Q: What does r2SCAN+rVV10 give for the etch step (*O)SiF3 + CH3F(g) → *OCH3 + SiF4(g) (CH3F breaking the last Si-O back bond; once the site has reacted with 2 HF) on α-cristobalite SiO2(101) with 4.9 single silanols per nm² (1.63 nm² cell) (remark: not checked against measurements)?
A: The ΔE_ads prior to reaction (< 0 when bound) is -0.41 eV, the E_rxn (non-interacting products minus non-interacting reactants) is -0.19 eV, the reaction energy before product desorption (relative to isolated reactants) is -0.30 eV and the E_des of the gaseous product is 0.11 eV.

Task: estimate the r2SCAN+rVV10 result for the etch step Cl2(g) → Cl (on a further Si) + Cl (on a further Si), with the surface's Si-Si and Si-Si and Si-H parted (the first reaction of Cl2 near the Si-Si back bond of (*Si)2SiCl2; once the site has reacted with 1 HCl) on Si(111) terminated with one H per outermost Si atom (periodic surface cell, 1.15 nm² in area) (remark: not checked against measurements).
Answer: ΔE_ads before reaction (negative if bound) -0.25 eV and product energy with respect to the separated reactants -1.01 eV